{"compound": "GaAlO3", "space_group": "Cm", "system": "at 3 GPa", "method": "PBEsol", "remark": "doubtful", "harmonic mean of the directional hole effective masses [m0]": 3.342}
{"compound": "ordered In0.5Al1.5O3", "space_group": "Cm", "system": "on the lattice of InGa3O6", "method": "LAK", "harmonic mean of the directional hole effective masses [m0]": 5.491}
{"compound": "SnSb2O6", "space_group": "R3", "system": "+1.5% uniaxial strain along [11-20], other dimensions held", "method": "LDA", "remark": "doubtful", "harmonic mean of the directional hole effective masses [m0]": 2.377}
{"compound": "theta-alumina", "system": "+0.8% biaxial strain in the (001) plane", "method": "PBE", "harmonic mean of the directional hole effective masses [m0]": 4.103, "E_strain [meV per atom]": 1.470, "average of the two in-plane principal stresses (tension taken as positive) [GPa]": 3.062}
{"compound": "YAl7N8", "space_group": "P4/mmm", "method": "PBEsol", "remark": "doubtful: the gap is so narrow that the bands may be inverted", "harmonic mean of the directional hole effective masses [m0]": 0.625}
{"compound": "Ag2Ta8O21", "space_group": "C2/m", "method": "r2SCAN", "remark": "doubtful", "harmonic mean of the directional hole effective masses [m0]": 2.897}
{"compound": "Sn2CoTaO6", "space_group": "Fm-3m", "method": "PBEsol", "harmonic mean of the directional hole effective masses [m0]": 1.043}
{"compound": "SiO2", "space_group": "Fd-3m", "method": "LDA", "remark": "doubtful", "harmonic mean of the directional hole effective masses [m0]": 1.523}
{"compound": "BaSrHf2O6", "space_group": "Imm2", "system": "+3.38% shear strain between [100] and [010]", "method": "PBEsol", "remark": "doubtful", "harmonic mean of the directional hole effective masses [m0]": 2.558}
{"compound": "K2O6BrCl", "space_group": "R3m", "method": "LDA", "harmonic mean of the directional hole effective masses [m0]": 2.052}
{"compound": "WMo3SeTe7", "space_group": "P3m1", "system": "-0.75% biaxial strain in the (0001) plane", "method": "rev-vdW-DF2", "remark": "doubtful", "harmonic mean of the directional hole effective masses [m0]": 1.503}
{"compound": "YSc2In3N6", "space_group": "I4mm", "method": "r2SCAN", "remark": "doubtful", "harmonic mean of the directional hole effective masses [m0]": 0.675}
{"compound": "TiSiC2", "space_group": "P3m1", "method": "rSCAN", "remark": "doubtful", "harmonic mean of the directional hole effective masses [m0]": 0.751}
{"compound": "Cd2SSe", "space_group": "P-4m2", "method": "LDA", "harmonic mean of the directional hole effective masses [m0]": 0.164}
{"compound": "ZnInGaTe4", "space_group": "C2", "system": "-3% biaxial strain in the (001) plane", "method": "LAK", "harmonic mean of the directional hole effective masses [m0]": 0.246}
{"compound": "ZrSn3S8", "space_group": "R-3m", "method": "GLLB-SC", "harmonic mean of the directional hole effective masses [m0]": 0.935}